First-principles data

[r²SCAN] Sc2TiNbGe2 in P-4m2, no. 115: DOS within ~0.2 eV of EF = 0.724 states/eV per atom
[PBEsol] Ta3MoO8 in I4/mmm, no. 139: formation energy from the elements = -2.27 eV per atom